Y2FeRh2Ir2B4 (Fmmm)
functional: r2SCAN
Drude plasma energy ħΩ_p: 2.83 eV
Fermi-surface rms average of vF: 4.90 ×10⁵ m/s
resistivity–mean free path product (ρλ): 30.9 ×10⁻¹⁶ Ω m²
min. plasma freq.: 2.66 eV
highest plasma frequency ωp in any direction: 2.91 eV
ρλ product along the best axis: 28.7 ×10⁻¹⁶ Ω m²

La2AsSe (I41/amd)
functional: r2SCAN+rVV10
Drude plasma energy ħΩ_p: 4.13 eV
Fermi-surface rms average of vF: 6.97 ×10⁵ m/s
resistivity–mean free path product (ρλ): 20.7 ×10⁻¹⁶ Ω m²
min. plasma freq.: 3.95 eV
highest plasma frequency ωp in any direction: 4.22 eV
ρλ product along the best axis: 20.0 ×10⁻¹⁶ Ω m²

tetragonal YPt₈ (No. 139)
functional: r2SCAN
Drude plasma energy ħΩ_p: 5.56 eV
Fermi-surface rms average of vF: 4.22 ×10⁵ m/s
resistivity–mean free path product (ρλ): 7.85 ×10⁻¹⁶ Ω m²
min. plasma freq.: 5.50 eV
highest plasma frequency ωp in any direction: 5.66 eV
ρλ product along the best axis: 7.63 ×10⁻¹⁶ Ω m²

Zr3V4Fe2 (P-1)
functional: r2SCAN
Drude plasma energy ħΩ_p: 2.66 eV
Fermi-surface rms average of vF: 2.36 ×10⁵ m/s
resistivity–mean free path product (ρλ): 19.2 ×10⁻¹⁶ Ω m²
min. plasma freq.: 2.38 eV
highest plasma frequency ωp in any direction: 2.85 eV
ρλ product along the best axis: 16.8 ×10⁻¹⁶ Ω m²

monoclinic HfZrTiNi₃PdAs₄ (No. 6)
functional: r2SCAN
Drude plasma energy ħΩ_p: 1.05 eV
Fermi-surface rms average of vF: 1.99 ×10⁵ m/s
resistivity–mean free path product (ρλ): 96.7 ×10⁻¹⁶ Ω m²
min. plasma freq.: 0.81 eV
highest plasma frequency ωp in any direction: 1.16 eV
ρλ product along the best axis: 73.0 ×10⁻¹⁶ Ω m²

orthorhombic ScPdCu (No. 63)
functional: r2SCAN
Drude plasma energy ħΩ_p: 4.56 eV
Fermi-surface rms average of vF: 4.52 ×10⁵ m/s
resistivity–mean free path product (ρλ): 12.2 ×10⁻¹⁶ Ω m²
min. plasma freq.: 4.07 eV
highest plasma frequency ωp in any direction: 5.15 eV
ρλ product along the best axis: 11.0 ×10⁻¹⁶ Ω m²

tetragonal BaHgIn₃ (No. 107)
functional: r2SCAN
Drude plasma energy ħΩ_p: 5.03 eV
Fermi-surface rms average of vF: 8.77 ×10⁵ m/s
resistivity–mean free path product (ρλ): 17.8 ×10⁻¹⁶ Ω m²
min. plasma freq.: 3.95 eV
highest plasma frequency ωp in any direction: 5.49 eV
ρλ product along the best axis: 15.0 ×10⁻¹⁶ Ω m²

Ag3Au6Al (P21/m)
functional: r2SCAN
Drude plasma energy ħΩ_p: 6.59 eV
Fermi-surface rms average of vF: 10.3 ×10⁵ m/s
resistivity–mean free path product (ρλ): 12.2 ×10⁻¹⁶ Ω m²
min. plasma freq.: 6.09 eV
highest plasma frequency ωp in any direction: 7.05 eV
ρλ product along the best axis: 10.6 ×10⁻¹⁶ Ω m²

tetragonal La₂Ni₃RhSn₄ (No. 115)
functional: r2SCAN
Drude plasma energy ħΩ_p: 3.93 eV
Fermi-surface rms average of vF: 4.71 ×10⁵ m/s
resistivity–mean free path product (ρλ): 15.7 ×10⁻¹⁶ Ω m²
min. plasma freq.: 3.22 eV
highest plasma frequency ωp in any direction: 4.24 eV
ρλ product along the best axis: 13.4 ×10⁻¹⁶ Ω m²

tetragonal Sr₂Pt₃CuAl₄ (No. 115)
functional: r2SCAN
Drude plasma energy ħΩ_p: 4.66 eV
Fermi-surface rms average of vF: 5.87 ×10⁵ m/s
resistivity–mean free path product (ρλ): 13.7 ×10⁻¹⁶ Ω m²
min. plasma freq.: 3.47 eV
highest plasma frequency ωp in any direction: 5.16 eV
ρλ product along the best axis: 10.9 ×10⁻¹⁶ Ω m²

orthorhombic Sc₆Ga₅Sb (No. 65)
functional: r2SCAN
Drude plasma energy ħΩ_p: 4.23 eV
Fermi-surface rms average of vF: 4.48 ×10⁵ m/s
resistivity–mean free path product (ρλ): 13.4 ×10⁻¹⁶ Ω m²
min. plasma freq.: 3.88 eV
highest plasma frequency ωp in any direction: 4.39 eV
ρλ product along the best axis: 12.2 ×10⁻¹⁶ Ω m²

hexagonal Ba₄CaAl₅Sn (No. 187)
functional: r2SCAN
Drude plasma energy ħΩ_p: 2.20 eV
Fermi-surface rms average of vF: 5.50 ×10⁵ m/s
resistivity–mean free path product (ρλ): 58.8 ×10⁻¹⁶ Ω m²
min. plasma freq.: 1.79 eV
highest plasma frequency ωp in any direction: 2.39 eV
ρλ product along the best axis: 50.4 ×10⁻¹⁶ Ω m²